Simulation summary

Calculations on SiGe2 (space group Imm2) with DFT-PBEsol (remark: without LO-TO splitting) yield an ω<sub>max</sub>(Γ) of 401 1/cm.